Simulation summary

Cs2Ba4Ag2Au21 (space group C2/m, #12) by r²SCAN+rVV10 → ρ_calc 12.46 g/cm^3, energy above the convex hull of competing phases 37 meV/atom, crystal binding energy relative to isolated atoms 3.73 eV per atom, D(E_F) 0.41 per eV per atom
LiGa3As2Te2 (space group F-43m, #216) by r²SCAN+rVV10 → net magnetic moment μ 0.00 μB per atom
NiTa2O6 (nickel tantalate) (space group P42/mnm, #136), (110) facet by r²SCAN+U → surface energy 1.09 J/m²
MgGaAl(210) slab (space group Pnma, #62) by r2SCAN → surface energy 0.71 J/m²